r2SCAN ΔSCF gives a Ru atom (bonded to 11 Ru at 2.55 to 2.75 Å; 2.6 Å from the defect's centre; 2.1 Å into the electrode from the electrode's outer plane) at a Ru vacancy (4.2 Å into the electrode from the electrode's outer plane) in a stack of amorphous SiO2 sandwiched between Ru(0001) electrodes with 1.1 additional O atoms/nm² (remark: atoms' shifts narrowly missed their lab check; one small model of the interface) a core-level Ru 3d binding-energy shift (relative to the same atom without the defect) of -0.15 eV. r2SCAN ΔSCF predicts that interstitial Ru in 4H-SiC (P63mc) (4H polytype, charge -2, atom: Ru with 4 C at 2.09 to 2.11 Å and 6 Si at 2.26 to 2.28 Å, part of the defect) (remark: such values missed their lab check, which had only other elements) has a core-level Ru 3d binding-energy shift (relative to Ru on Si's site at charge 0) of -2.73 eV, an initial-state part of the Ru 3d shift (relative to Ru on Si's site at charge 0) of -2.47 eV and a final-state (screening) part of the Ru 3d shift (relative to Ru on Si's site at charge 0) of -0.26 eV.